With LDA, we obtain for SrGa2Se4 (Cccm) (+2.4% biaxial strain in the (010) plane) a hole eff. mass (directional harmonic avg.) of 0.664 m_e.
Calculations on InGaY2N4 (No. 111) with GGA-PBE yield a hole eff. mass (directional harmonic avg.) of 1.779 m_e, a polycrystalline shear modulus in the Voigt-Reuss-Hill approximation of 36.22 GPa, a modulus of elasticity (Hill average) of 98.67 GPa, an elastic tensor component C11 of 151.3 GPa and an elastic tensor component C12 of 107.2 GPa.
Calculations on CdZnGeO4 (Imma) (+0.5% biaxial strain in the (010) plane) with GGA-PBEsol yield a hole eff. mass (directional harmonic avg.) of 2.707 m_e, a strain energy of 0.370 meV atom⁻¹ and a mean in-plane normal stress in the tension-positive convention of 1.175 GPa.
With PBE+D3(BJ), we obtain for TiSnS4 (No. 156) (-2.25% uniaxial strain along [11-20]) (remark: doubtful: the gap is so narrow that the bands may be inverted) a hole eff. mass (directional harmonic avg.) of 0.213 m_e.
Calculations on Ga3AlO6 (No. 8) (-0.75% uniaxial strain along [001]) with GGA-PBEsol (remark: doubtful) yield a hole eff. mass (directional harmonic avg.) of 3.528 m_e.
Calculations on TaVMoO8 (No. 8) (at 2.5 GPa) with r²SCAN yield a hole eff. mass (directional harmonic avg.) of 2.180 m_e.
Calculations on AlBN2 (Pmc21) (+1% uniaxial strain along [100]) with LDA (remark: doubtful) yield a hole eff. mass (directional harmonic avg.) of 0.984 m_e.
Calculations on a sheet of GaTe (on the lattice of GaSe) with r²SCAN+rVV10 yield a hole eff. mass (directional harmonic avg.) of 0.180 m_e.
With LDA, we obtain for rutile GeO2 (P42/mnm) (+4.5% shear strain between [110] and [001]) a hole eff. mass (directional harmonic avg.) of 1.296 m_e, a strain energy of 9.017 meV atom⁻¹ and a shear component of the stress tensor of 7.074 GPa.
Calculations on Sc4InGaN6 (No. 6) with r²SCAN (remark: doubtful) yield a hole eff. mass (directional harmonic avg.) of 0.589 m_e.
With GGA-PBE, we obtain for ScIn2AlN4 (No. 99) (+1.6% uniaxial strain along [110]) a hole eff. mass (directional harmonic avg.) of 0.697 m_e, a strain energy of 1.792 meV atom⁻¹ and an axial stress under uniaxial loading (tensile positive) of 3.107 GPa.
Calculations on KLaSn2O6 (No. 123) (+1% biaxial strain in the (110) plane) with PBEsol+SOC (remark: doubtful) yield a hole eff. mass (directional harmonic avg.) of 1.722 m_e.
With optB88-vdW, we obtain for Zn5S4Se (No. 119) (+2.4% biaxial strain in the (001) plane) a hole eff. mass (directional harmonic avg.) of 0.357 m_e, a strain energy of 5.699 meV atom⁻¹ and a mean in-plane normal stress in the tension-positive convention of 1.768 GPa.
Calculations on InGaAlN3 (P3m1) (-2.25% biaxial strain in the (0001) plane, other dimensions held) with LDA (remark: doubtful) yield a hole eff. mass (directional harmonic avg.) of 0.423 m_e.
With GGA-PBEsol, we obtain for Ca6As2Cl3Br3 (Pmmm) (-1.5% biaxial strain in the (001) plane) a hole eff. mass (directional harmonic avg.) of 0.350 m_e, a strain energy of 4.775 meV atom⁻¹ and a mean in-plane normal stress in the tension-positive convention of -1.710 GPa.
Calculations on a 2D slab of InGaSSe (-1% biaxial strain in its plane) with r²SCAN yield a hole eff. mass (directional harmonic avg.) of 0.298 m_e, a strain energy of 1.937 meV atom⁻¹ and a mean normal membrane stress (tension positive) of -0.948 N/m.